| Crystal | Case | Theory | Remark | Result |
|---|---|---|---|---|
| B substituting for Si at the coincidence interface of B20 CoSi(001) with Ta-terminated WC-type TaN(0001) | substituting for Si 1.2 Å from the interface plane, one solute atom per 1.54 nm², matched at 8:21 surface cells, rotated by 0°, TaN strained by -0.5% and -1.5% | DFT-r2SCAN | not checked against measurements; an idealized interface, with no sites tried inside the TaN; the host has moments that may be an artifact; the interface was relaxed in a higher electronic state | ΔE_seg from a substitutional site in bulk CoSi (negative = attractive) -0.96 eV |
| B on the Si sublattice at the coincidence-site interface of B20 CoSi(001) and O-terminated α-quartz SiO₂(0001) | one solute atom per 1.54 nm², matched at 8:7 surface cells, rotated by 0°, SiO2 strained by 2.9% and 1.8% | DFT-r2SCAN | not checked against measurements; an idealized interface, with no sites tried inside the SiO2; the partner has distorted; the host has moments that may be an artifact; the interface was relaxed in a higher electronic state | impurity segregation energy at the most favourable site with respect to a substitutional lattice site in bulk CoSi (negative = exothermic) -1.26 eV |
| P substituting for Si at the coincidence interface of B20 CoSi(001) with Ti-terminated TiN(111) | one solute atom per 1.15 nm², matched at 6:15 surface cells, rotated by 0°, TiN strained by 1.5% and -2.4% | RPBE | not checked against measurements; an idealized interface, with no sites tried inside the TiN; the interface was relaxed in a higher electronic state | impurity segregation energy at the most favourable site with respect to a substitutional lattice site in bulk CoSi (negative = exothermic) -0.87 eV |
| Si substituting for Co at the coincidence interface of B20 CoSi(001) with bcc Ta(110) | one antisite atom per 1.15 nm², matched at 6:15 surface cells, rotated by 1°, Ta strained by 2.7% and -3.2% | DFT-r2SCAN | not checked against measurements; an idealized interface, with no sites tried inside the Ta; the host has moments that may be an artifact; the interface was relaxed in a higher electronic state | impurity segregation energy at the most favourable site with respect to a substitutional lattice site in bulk CoSi (negative = exothermic) -2.36 eV |